Computed values

## NbFeGe in Amm2
r²SCAN results
remark: metallic, and in good metals electrons carry most of the heat
Pugh's ductility index (B/G): 2.01
longitudinal elastic wave velocity (v_l): 5.87 km/s
transverse speed of sound: 3.21 km/s
average sound speed v_avg: 3.58 km/s
Debye characteristic temperature: 435 K
minimum phonon thermal conductivity: 1.1 W/mK

## Cs2Cu2AuI6 in C2/m
r²SCAN+rVV10 results
E above hull: 64 meV atom⁻¹
cohesion energy: 2.75 eV per atom
ρ: 5.47 g/cm3
spin-orbit-corrected formation energy per atom: -0.698 eV per atom

## Ti3W2O12 in Pbcn
r²SCAN results
main component V_zz of the EFG tensor at W: 5.06 ×10²¹ V/m²
(V_xx − V_yy)/V_zz at the W site: 0.33

## LaUMoO6 in P-31c
r²SCAN+U results
E above hull: 116 meV atom⁻¹
ρ: 6.89 g/cm3